First-principles data

At the PBE+D3(BJ) level, MoSSe (P-6m2, #187) shows a cell length a of 3.211 Å, a cell parameter along the c axis of 24.82 Å, a mass per unit volume of 6.207 g/cm^3 and a mean NN distance of 2.454 Å.